Simulation summary

Fr3Sb2Cl9 in P-3m1, no. 164 / r²SCAN+rVV10 / nearest neighbours (Sb–Cl) 2.51 Å / nearest neighbours (Fr–Cl) 3.74 Å
HgCl in I4/mmm / r²SCAN+rVV10 / nearest neighbours (Hg–Cl) 2.45 Å
Ag3HgF7 in Cm, no. 8 / r2SCAN / nearest neighbours (Hg–F) 2.09 Å / nearest neighbours (Ag–F) 2.10 Å
YAuAl4 in Cmcm, no. 63 / r2SCAN / nearest neighbours (Au–Al) 2.52 Å / nearest neighbours (Al–Al) 2.68 Å / nearest neighbours (Y–Al) 2.89 Å